{"formula": "CsRb₂Mo₃Re₃As₆", "sg": "Amm2, orthorhombic", "case": "spin-paired calculation", "xc": "r²SCAN", "enthalpy of formation [eV atom⁻¹]": -0.39}
{"formula": "Be3SiB2", "sg": "I-42d", "xc": "r²SCAN", "enthalpy of formation [eV atom⁻¹]": -0.06}